When the (100) face of La2AuCu (Pmn2_1) (thickness t = 9.3 Å) is calculated with DFT-r2SCAN (remark: doubtful), the near-Fermi-level density of states (DOS, window half-width ≈ 0.2 eV) is 0.976 states/eV per atom.

When the (11-20) surface of Y2Ga2Se (R-3m) (8.2 Å film) is calculated with DFT (LDA), the near-Fermi-level density of states (DOS, window half-width ≈ 0.2 eV) is 0.551 states/eV per atom.

We ran r²SCAN+D3(BJ)-ATM on the (001) face of RuRh5Al6 (Immm) (thickness t = 18.9 Å) and found that its near-Fermi-level density of states (DOS, window half-width ≈ 0.2 eV) is 0.256 states/eV per atom.

We ran r²SCAN+SOC on Mg6RhAg2 (P-3m1) and found that its near-Fermi-level density of states (DOS, window half-width ≈ 0.2 eV) is 0.364 states/eV per atom.